Computed values

Calculations on ZnHg2Te3 in Cmc21 with PET-MAD-S 1.6+D3(BJ) (machine-learned potential) yield a bulk elastic modulus of 44 GPa. Calculations on CsSnSb in P63mc with MACE-MPA-0 (machine-learned potential) yield a bulk elastic modulus of 18 GPa.